First-principles data

- Na4Ag4SeSTe2 (I4mm), +2.4% biaxial strain in the (001) plane: HSE06@PBE computed Eg (direct) 0.950 eV
- CdZnW2O8 (No. 3): PBE0@PBE computed VBM–CBM gap 5.40 eV